Simulation summary

Crystal	Symmetry	Case	Functional	Total magnetic moment per atom [μ_B/atom]
HoCo3Cu2	#191	-	PBEsol+SOC	1.23
OsCl4	Cmmm	+2% biaxial strain in the (001) plane	r2SCAN+rVV10	0.00
CuAl2-type FeGe2	-	-	DFT-PBEsol	0.35
RuNi3Ag3Al	#160	-	optPBE-vdW	0.23